With DFT-PBEsol, we obtain for MgAgLuB$_6$ (Amm2) a mean distance from Ag to its 12 nearest neighbours of 2.552 Å.